DFT results

[PET-OMAD-S (machine-learned potential)] stannite Ag2ZnGeS4 (remark: without LO-TO splitting): highest phonon wavenumber at q = 0 (without LO–TO splitting) = 365 cm^-1